{"formula": "intermediate in the aqueous cleavage of the Si-O bond of Si(OH)3-OSiH3 (a cluster model of SiO2) by water", "case": "2 further explicit waters, in pure water, associative path; at this point: adduct", "xc": "B3LYP-D4/C-PCM", "Si-O distance (bond to the leaving group) [Å]": 1.698}
{"formula": "second intermediate in the aqueous cleavage of the Si-O bond of Si(OSiH3)(OH)2-OSiH3 (a cluster model of SiO2) by HF with acetic acid", "case": "3 further explicit waters, etchant at 1 mol/L, its parts already together, associative path; at this point: adduct", "xc": "B3LYP-D4/C-PCM", "Si-O distance (bond to the leaving group) [Å]": 1.873, "Si-F distance (new bond) [Å]": 1.702, "angle between the new bond and the bond to the leaving group [degrees]": 179}
{"formula": "transition state in the aqueous cleavage of the Si-O bond of Si(CH3)3-OSi(OH)3 (a cluster model of a silylated oxide or low-k film) by HF with H3PO4", "case": "3 further explicit waters, etchant at 1 mol/L, its parts already together, direct path with no adduct; at this point: Si-F forms, Si-O breaks and 2 H transfers", "xc": "B3LYP-D4/C-PCM", "Si-O distance (bond to the leaving group) [Å]": 2.040, "magnitude of the imaginary frequency [cm-1]": 379, "Si-F distance (forming bond) [Å]": 1.853, "angle between the forming bond and the bond to the leaving group [degrees]": 174}
{"formula": "fourth transition state in the aqueous cleavage of the Si-O bond of Si(OSiH3)(OH)2-OSiH3 (a cluster model of SiO2) by water (helped by F⁻)", "case": "3 further explicit waters, etchant at 1 mol/L, associative path; at this point: Si-O breaks", "xc": "B3LYP-D4/C-PCM", "Si-O distance (bond to the leaving group) [Å]": 2.217, "magnitude of the imaginary frequency [cm-1]": 101}
{"formula": "first transition state in the aqueous cleavage of the Si-O bond of Si(OSiH3)2F-OSiH3 (a cluster model of SiO2) by water (helped by F⁻)", "case": "3 further explicit waters, etchant at 1 mol/L, associative path; at this point: Si-O forms", "xc": "B3LYP-D4/C-PCM", "Si-O distance (bond to the leaving group) [Å]": 1.620, "magnitude of the imaginary frequency [cm-1]": 139, "Si-O distance (forming bond) [Å]": 2.321, "angle between the forming bond and the bond to the leaving group [degrees]": 82}
{"formula": "third transition state in the aqueous cleavage of the Si-O bond of Si(OH)2F-OSiH3 (a cluster model of SiO2) by water (helped by acetic acid)", "case": "3 further explicit waters, etchant at 1 mol/L, associative path; at this point: H transfer", "xc": "B3LYP-D4/C-PCM", "Si-O distance (bond to the leaving group) [Å]": 1.856, "magnitude of the imaginary frequency [cm-1]": 423}
{"formula": "TS for the gas-phase reaction of Si(CH3)3(OCH3) with SiH(OSiH3)3 to give SiH(CH3)3 and Si(OCH3)(OSiH3)3", "case": "singlet path; second reactant: a molecular model of a hydride; surface modeled: silica", "xc": "ωB97X-D3(BJ)", "Si-O distance (breaking bond) [Å]": 1.97, "Si-O Mayer bond order (breaking bond)": 0.48, "Si-H distance (breaking bond) [Å]": 1.69, "Si-H Mayer bond order (breaking bond)": 0.37, "Si-H distance (forming bond) [Å]": 1.66, "Si-H Mayer bond order (forming bond)": 0.53}
{"formula": "TS for the gas-phase reaction of CH3CH2OH with Si(CH3)(OSiH3)3 to give CH4 and Si(OSiH3)3(OCH2CH3)", "case": "singlet path; second reactant: a molecular model of a methyl; surface modeled: a low-k organosilicate", "xc": "ωB97X-D3(BJ)", "Si-O distance (forming bond) [Å]": 1.85, "Si-O Mayer bond order (forming bond)": 0.72}
{"formula": "second transition state in the aqueous cleavage of the Si-O bond of Si(CH2Cl)(OH)2-OSiH3 (a cluster model of a low-k film or a silane's monolayer) by acid hydrolysis with H3O⁺", "case": "3 further explicit waters, etchant at 1 mol/L, associative path; at this point: Si-O breaks and H transfer", "xc": "B3LYP-D4/C-PCM", "Si-O distance (bond to the leaving group) [Å]": 2.003, "magnitude of the imaginary frequency [cm-1]": 509}
{"formula": "the second intermediate in the aqueous cleavage of the Si-O bond of Si(OH)2-O in the ring Si(OH)2O(SiH2O) (a cluster model of strained SiO2) by H3PO4", "case": "3 further explicit waters, etchant at 1 mol/L, associative path; at this point: adduct", "xc": "B3LYP-D4/C-PCM", "Si-O distance (bond to the leaving group) [Å]": 1.688}
{"formula": "first intermediate in the aqueous cleavage of the Si-O bond of Si(OH)3-OCH3 (a cluster model of deposited SiO2) by HF", "case": "3 further explicit waters, etchant at 1 mol/L, associative path; at this point: adduct", "xc": "B3LYP-D4/C-PCM", "Si-O distance (bond to the leaving group) [Å]": 1.686, "Si-F distance (new bond) [Å]": 1.729, "angle between the new bond and the bond to the leaving group [degrees]": 93}
{"formula": "first transition state in the aqueous cleavage of the Si-O bond of Si(NHSiH3)2(OH)-OSiH3 (a cluster model of silicon oxynitride) by water (helped by H3PO4)", "case": "3 further explicit waters, etchant at 1 mol/L, associative path; at this point: Si-O forms", "xc": "B3LYP-D4/C-PCM", "Si-O distance (bond to the leaving group) [Å]": 1.606, "magnitude of the imaginary frequency [cm-1]": 61, "Si-O distance (forming bond) [Å]": 2.706, "angle between the forming bond and the bond to the leaving group [degrees]": 77}
{"formula": "gaseous SiOI2⁻", "case": "doublet, anion of: diiodooxosilicon", "xc": "ωB97X-D3(BJ)", "Si-O distance [Å]": 1.539, "Si-I distance (center to ligand) [Å]": 2.560, "I-Si-I angle [degrees]": 102, "I-Si-O angle [degrees]": 115}
{"formula": "the third intermediate in the aqueous cleavage of the Si-O bond of Si(OSiH3)F2-OSiH3 (a cluster model of SiO2) by HO2⁻ (keeping its O-O bond)", "case": "3 further explicit waters, etchant at 1 mol/L, associative path; at this point: adduct", "xc": "B3LYP-D4/C-PCM", "Si-O distance (bond to the leaving group) [Å]": 2.006}
{"formula": "the transition state of the gas-phase silylation Rh(acac)(cod) + Si2H6 → Rh(SiH3)(cod) + SiH3OC(CH3)(CHC(CH3)(O))", "case": "singlet path, step 1 of 2; acac: acetylacetonate, cod: 1,5-cyclooctadiene", "xc": "ωB97X-D3(BJ)", "Si-O distance (bond that the reaction forms) [Å]": 2.84, "Si-O Mayer bond order (bond that the reaction forms)": 0.02}
{"formula": "third transition state in the aqueous cleavage of the Si-O bond of Si(OSiH3)F2-OSiH3 (a cluster model of SiO2) by acid hydrolysis with H3O⁺", "case": "3 further explicit waters, etchant at 1 mol/L, associative path; at this point: H transfer", "xc": "B3LYP-D4/C-PCM", "Si-O distance (bond to the leaving group) [Å]": 1.635, "magnitude of the imaginary frequency [cm-1]": 288}
{"formula": "second transition state in the aqueous cleavage of the Si-O bond of SiF3-OPO(OH)2 (a cluster model of phosphosilicate glass) by HF", "case": "3 further explicit waters, etchant at 1 mol/L, associative path; at this point: Si-O forms", "xc": "B3LYP-D4/C-PCM", "Si-O distance (bond to the leaving group) [Å]": 1.711, "magnitude of the imaginary frequency [cm-1]": 67, "Si-O distance (forming bond) [Å]": 2.968, "angle between the forming bond and the bond to the leaving group [degrees]": 73}
{"formula": "the first intermediate in the aqueous cleavage of the Si-O bond of SiF3-OSi(OH)3 (a cluster model of SiO2) by NH2OH (by its O)", "case": "3 further explicit waters, etchant at 1 mol/L, associative path; at this point: adduct", "xc": "B3LYP-D4/C-PCM", "Si-O distance (bond to the leaving group) [Å]": 1.641}
{"formula": "transition state of the gas-phase reaction Si(CH3)3(OCH3) + Si(OH)3(Si(OH)3) → Si(CH3)3(Si(OH)3) + Si(OH)3(OCH3)", "case": "singlet path; second reactant: a molecular model of an oxygen vacancy, which is an Si-Si bond; surface modeled: silica", "xc": "ωB97X-D3(BJ)", "Si-O distance (forming bond) [Å]": 1.76, "Si-O Mayer bond order (forming bond)": 0.73}
{"formula": "the intermediate in the aqueous cleavage of the Si-O bond of Si(OSiH3)F2-OSiH3 (a cluster model of SiO2) by acetic acid", "case": "3 further explicit waters, etchant at 1 mol/L, associative path; at this point: adduct", "xc": "B3LYP-D4/C-PCM", "Si-O distance (bond to the leaving group) [Å]": 1.660}
{"formula": "second transition state for cleavage of the Si–O bond in the SiO2 cluster model Si(OH)F2-OSiH3 by HF2⁻ in water", "case": "4 further explicit waters, etchant at 1 mol/L, associative path; at this point: Si-F forms and H transfer", "xc": "B3LYP-D4/C-PCM", "Si-O distance (bond to the leaving group) [Å]": 1.684, "magnitude of the imaginary frequency [cm-1]": 157, "Si-F distance (forming bond) [Å]": 2.316, "angle between the forming bond and the bond to the leaving group [degrees]": 176}
{"formula": "second transition state of F⁻ attack on the SiO2 model cluster Si(OH)3-OSiH3 in aqueous solution (Si–O cleavage pathway)", "case": "2 further explicit waters, etchant at 1 mol/L, associative path; at this point: Si-O breaks", "xc": "B3LYP-D4/C-PCM", "Si-O distance (bond to the leaving group) [Å]": 2.362, "magnitude of the imaginary frequency [cm-1]": 111}
{"formula": "the second transition state in the aqueous cleavage of the Si-O bond of Si(OH)3-OPO(OH)2 (a cluster model of phosphosilicate glass) by acid hydrolysis with H3O⁺", "case": "3 further explicit waters, etchant at 1 mol/L, associative path; at this point: H transfer", "xc": "B3LYP-D4/C-PCM", "Si-O distance (bond to the leaving group) [Å]": 1.808, "magnitude of the imaginary frequency [cm-1]": 412}
{"formula": "first transition state in the aqueous cleavage of the Si-O bond of Si(OSiH3)2(OH)-OSiH3 (a cluster model of SiO2) by water (helped by H2PO4⁻)", "case": "3 further explicit waters, etchant at 1 mol/L, associative path; at this point: Si-O forms", "xc": "B3LYP-D4/C-PCM", "Si-O distance (bond to the leaving group) [Å]": 1.651, "magnitude of the imaginary frequency [cm-1]": 98, "Si-O distance (forming bond) [Å]": 2.285, "angle between the forming bond and the bond to the leaving group [degrees]": 79}